Compound & System & Method & Remark & Molecular adsorption energy (negative if bound) [eV] \\
\hline
clean NiSi(010) facet (space group No. 62 in the Pnma setting, shortest lattice vector b) & tetrakis(dimethylamido)hafnium adsorbed on a full inhibitor layer of aniline (bound by aniline → C6H6N* + H*; 2.7 per nm²), less one molecule per cell,, 1.13 nm² periodic slab model & optB88-vdW//r2SCAN+rVV10 & not checked against measurements; the slab has a lower form & -1.35 \\
OH-terminated amorphous HfO$_2$ (6.7 OH nm⁻²) & dimethylbis(methylcyclopentadienyl)hafnium adsorbed on a full inhibitor layer of acetylacetone (enol) (bound by Hacac + OH* → C5H7O2* + H2O; 3.3 per nm²), 1.19 nm² periodic slab model & HSE06-D3(BJ)//r2SCAN+rVV10 & not checked against measurements; one patch of a glass that a learned potential made & -0.78 \\
(0001)-oriented Ru with a (2×2) superstructure of hcp-bound O (one O per four surface Ru atoms) & tricarbonyl(trimethylenemethane)ruthenium adsorbed on a full inhibitor layer of (dimethylamino)trimethylsilane (bound by SiMe3(NMe2) → SiC3H9* + C2H6N*; 1.1 per nm²), 1.76 nm² periodic slab model & r2SCAN+rVV10 & not checked against measurements; the inhibitors move aside, over an unknown barrier & -2.21 \\
clean (110) facet of W & H2O adsorbed on a full inhibitor layer of 1,3-dimethylimidazol-2-ylidene (bound by IMe → C5H7N2* + ½ H2; 3.4 per nm²), 1.48 nm² periodic slab model & RPBE//r2SCAN+rVV10 & r2SCAN+rVV10 missed its lab check on layers' densities and losses & 0.18 \\
bare Mo(110) & H2 adsorbed on a full inhibitor layer of trimethoxy(propyl)silane (bound by Si(nPr)(OMe)3 → SiC5H13O2* + CH2O* + ½ H2; 2.0 per nm²), 1.54 nm² cell & r2SCAN+rVV10 & this method missed its lab check on layers' densities and losses & -0.05 \\
silicon (100) surface, 2×1 dimer reconstruction, with one chlorine atom on each dimer atom & (1-ethyl-1,4-cyclohexadiene)(ethylbenzene)ruthenium adsorbed, 1.18 nm² periodic slab model & r2SCAN+rVV10 & not checked against measurements; an electron probably moves on adsorption; crowded by its periodic images & -0.74 \\
Al$_2$O$_3$ (amorphous, 7.2 surface F per nm²) & tetrakis(tert-butoxo)hafnium adsorbed, 2.22 nm² periodic slab model & HSE06-D3(BJ)//r2SCAN+rVV10 & not checked against measurements; includes a rearrangement of the surface; one patch of a glass that a learned potential made; the slab has a lower form & -2.75 \\
α-cristobalite SiO2(101) with 4.9 single silanols per nm² & bis(cyclopentadienyl)ruthenium adsorbed, 1.63 nm² cell & rev-vdW-DF2//r2SCAN+rVV10 & not checked against measurements & -0.69 \\